{"formula": "HfCuGe", "sg": "P6₃mc", "case": "fixed HfCuSn cell", "xc": "r2SCAN", "average distance from each atom to its closest neighbor [angstrom]": 2.683, "average nearest-neighbor distance at the 10-coordinate Ge site [angstrom]": 2.874}
{"formula": "Ga₂O₃ (gallium oxide)", "sg": "Pnnm", "case": "fixed Al₂O₃ cell", "xc": "r2SCAN", "average distance from each atom to its closest neighbor [angstrom]": 1.786, "average nearest-neighbor distance at the 4-coordinate Ga site [angstrom]": 1.835}
{"formula": "Zr₂Ru₃In", "sg": "P4/mmm", "case": "fixed Ta₂Ru₃In cell", "xc": "r2SCAN", "average distance from each atom to its closest neighbor [angstrom]": 2.727, "average nearest-neighbor distance at the 8-coordinate Zr site [angstrom]": 2.741}
{"formula": "TaPd₂P₂", "sg": "P3̄m1", "case": "fixed ZrPd₂P₂ cell", "xc": "r2SCAN", "average distance from each atom to its closest neighbor [angstrom]": 2.424, "average nearest-neighbor distance at the 6-coordinate Ta site [angstrom]": 2.674}
{"formula": "ordered In₀.₄Al₀.₆N", "sg": "I4̄m2", "case": "fixed In₂Ga₃N₅ cell", "xc": "HSE06", "average distance from each atom to its closest neighbor [angstrom]": 2.012, "average nearest-neighbor distance at the 4-coordinate Al site [angstrom]": 1.953}
{"formula": "Mn₄HgSeTe₄", "sg": "I4̄", "case": "fixed Cd₄HgSeTe₄ cell", "xc": "HSE06", "average distance from each atom to its closest neighbor [angstrom]": 2.746, "average nearest-neighbor distance at the 4-coordinate Mn site [angstrom]": 2.787}
{"formula": "MgCd5S6", "sg": "Cm", "case": "-3.6% biaxial strain in the (010) plane, other dimensions held", "xc": "r2SCAN", "average distance from each atom to its closest neighbor [angstrom]": 2.443, "shortest Cd nearest-neighbour distance [angstrom]": 2.479, "distance from Cd to its farthest first-shell neighbor [angstrom]": 2.493}
{"formula": "Ba2Pt", "sg": "R-3m", "xc": "r2SCAN", "remark": "doubtful: two programs disagree under PBEsol", "average distance from each atom to its closest neighbor [angstrom]": 3.134}
{"formula": "Zn₂GaAl₃O₈", "sg": "R3̄m", "case": "(0001) biaxial strain, ε_∥ = +2.4%, ε_⊥ = 0", "xc": "r2SCAN", "average distance from each atom to its closest neighbor [angstrom]": 1.953, "shortest Zn nearest-neighbour distance [angstrom]": 1.986, "distance from Zn to its farthest first-shell neighbor [angstrom]": 1.994}
{"formula": "Sr₂ScNbO₆", "sg": "Fm3̄m", "case": "fixed Sr₂AlNbO₆ cell", "xc": "r2SCAN", "average distance from each atom to its closest neighbor [angstrom]": 2.091, "average nearest-neighbor distance at the 6-coordinate Sc site [angstrom]": 1.975}
{"formula": "AgCuC₂", "sg": "C2/m", "case": "fixed AgCuO₂ cell", "xc": "PBEsol", "average distance from each atom to its closest neighbor [angstrom]": 1.988, "average nearest-neighbor distance at the 2-coordinate C site [angstrom]": 1.680}
{"formula": "ordered Ga₀.₂₅In₀.₇₅As", "sg": "P3̄m1", "case": "shear strain of +4.5% between the [11̄00] and [0001] directions", "xc": "r2SCAN", "average distance from each atom to its closest neighbor [angstrom]": 2.740, "shortest In nearest-neighbour distance [angstrom]": 2.797, "distance from In to its farthest first-shell neighbor [angstrom]": 2.950}
{"formula": "Ca₂Pd₄SiGeSb₂", "sg": "Amm2", "case": "fixed Ca₂Pd₄SiGeAs₂ cell", "xc": "PBEsol", "average distance from each atom to its closest neighbor [angstrom]": 2.538, "average nearest-neighbor distance at the 5-coordinate Sb site [angstrom]": 2.558}
{"formula": "CaIrCu", "sg": "Imma", "case": "fixed CaIrPd cell", "xc": "r2SCAN", "average distance from each atom to its closest neighbor [angstrom]": 2.771, "average nearest-neighbor distance at the 12-coordinate Cu site [angstrom]": 2.920}
{"formula": "Li₂CdSnS₄", "sg": "I4̄2m", "case": "(001) biaxial strain, ε_∥ = +3%, ε_⊥ = 0", "xc": "r2SCAN", "average distance from each atom to its closest neighbor [angstrom]": 2.465, "shortest Li nearest-neighbour distance [angstrom]": 2.491, "distance from Li to its farthest first-shell neighbor [angstrom]": 2.491}
{"formula": "SrC2N2Se2", "sg": "C2/c", "case": "on the lattice of CaC2N2Se2", "xc": "r2SCAN", "average distance from each atom to its closest neighbor [angstrom]": 1.548, "average nearest-neighbor distance at the 4-coordinate Sr site [angstrom]": 2.615}
{"formula": "Cu₂Ag", "sg": "Cmcm", "case": "fixed Cu₂In cell", "xc": "r2SCAN", "average distance from each atom to its closest neighbor [angstrom]": 2.606, "average nearest-neighbor distance at the 14-coordinate Ag site [angstrom]": 2.937}
{"formula": "TaNbSi₂C₄", "sg": "P3m1", "case": "(101̄0) biaxial strain, ε_∥ = -4.5%, ε_⊥ = 0", "xc": "r2SCAN", "average distance from each atom to its closest neighbor [angstrom]": 1.888, "shortest Si nearest-neighbour distance [angstrom]": 1.843, "distance from Si to its farthest first-shell neighbor [angstrom]": 1.900}
{"formula": "WMo₂", "sg": "Cmme", "case": "fixed NbMo₂ cell", "xc": "r2SCAN", "average distance from each atom to its closest neighbor [angstrom]": 2.764, "average nearest-neighbor distance at the 14-coordinate W site [angstrom]": 2.955}
{"formula": "Hf₂MnRu", "sg": "Fm3̄m", "case": "fixed Ta₂MnRu cell", "xc": "r2SCAN", "average distance from each atom to its closest neighbor [angstrom]": 2.688, "average nearest-neighbor distance at the 8-coordinate Hf site [angstrom]": 2.688}
{"formula": "Ba2SrCl6", "sg": "P-62m", "case": "+3% shear strain between [1-100] and [0001]", "xc": "r2SCAN", "average distance from each atom to its closest neighbor [angstrom]": 3.098, "shortest Sr nearest-neighbour distance [angstrom]": 2.973, "distance from Sr to its farthest first-shell neighbor [angstrom]": 3.270}
{"formula": "YWO4", "sg": "Cmmm", "case": "on the lattice of ScWO4", "xc": "r2SCAN", "average distance from each atom to its closest neighbor [angstrom]": 1.945, "average nearest-neighbor distance at the 6-coordinate Y site [angstrom]": 2.133}
{"formula": "Rb₂PtSe₂", "sg": "Immm", "case": "fixed Rb₂PtS₂ cell", "xc": "r2SCAN", "average distance from each atom to its closest neighbor [angstrom]": 2.820, "average nearest-neighbor distance at the 2-coordinate Se site [angstrom]": 2.458}
{"formula": "Al₃PAs₂", "sg": "I4̄m2", "case": "(001) biaxial strain, ε_∥ = +2%, ε_⊥ = 0", "xc": "r2SCAN", "average distance from each atom to its closest neighbor [angstrom]": 2.452, "shortest As nearest-neighbour distance [angstrom]": 2.478, "distance from As to its farthest first-shell neighbor [angstrom]": 2.479}
{"formula": "KRhS₂", "sg": "R3̄m", "case": "fixed AgRhS₂ cell", "xc": "HSE06", "average distance from each atom to its closest neighbor [angstrom]": 2.347, "average nearest-neighbor distance at the 2-coordinate K site [angstrom]": 2.533}
{"formula": "K2CdSiTe4", "sg": "I-42m", "case": "+3.6% shear strain between [110] and [001]", "xc": "r2SCAN", "average distance from each atom to its closest neighbor [angstrom]": 2.838, "shortest Cd nearest-neighbour distance [angstrom]": 2.869, "distance from Cd to its farthest first-shell neighbor [angstrom]": 2.875}
{"formula": "CaScTeSe", "sg": "R3m", "case": "on the lattice of CaYTeSe", "xc": "r2SCAN", "average distance from each atom to its closest neighbor [angstrom]": 2.938, "average nearest-neighbor distance at the 6-coordinate Sc site [angstrom]": 2.944}
{"formula": "KVCl₆", "sg": "R3̄", "case": "fixed RbVCl₆ cell", "xc": "r2SCAN", "average distance from each atom to its closest neighbor [angstrom]": 2.416, "average nearest-neighbor distance at the 12-coordinate K site [angstrom]": 3.538}
{"formula": "LaGaSe₂", "sg": "P2₁", "case": "(001) biaxial strain, ε_∥ = +3%, ε_⊥ = 0", "xc": "HSE06", "average distance from each atom to its closest neighbor [angstrom]": 2.710, "shortest Ga nearest-neighbour distance [angstrom]": 2.510, "distance from Ga to its farthest first-shell neighbor [angstrom]": 3.469}
{"formula": "SrNb₂Cu₂", "sg": "I4/mmm", "case": "fixed SrNb₂Ir₂ cell", "xc": "r2SCAN", "average distance from each atom to its closest neighbor [angstrom]": 2.705, "average nearest-neighbor distance at the 5-coordinate Cu site [angstrom]": 2.612}
{"formula": "ordered Si₀.₅Ge₀.₅O₂", "sg": "P1", "case": "(100) biaxial strain, ε_∥ = +1%, ε_⊥ = 0", "xc": "r2SCAN", "average distance from each atom to its closest neighbor [angstrom]": 1.652, "shortest Ge nearest-neighbour distance [angstrom]": 1.728, "distance from Ge to its farthest first-shell neighbor [angstrom]": 1.744}
{"formula": "La₂YFe₃Si₆", "sg": "C2/m", "case": "shear strain of +3.38% between the [100] and [010] directions", "xc": "r2SCAN", "average distance from each atom to its closest neighbor [angstrom]": 2.485, "shortest Y nearest-neighbour distance [angstrom]": 3.010, "distance from Y to its farthest first-shell neighbor [angstrom]": 3.500}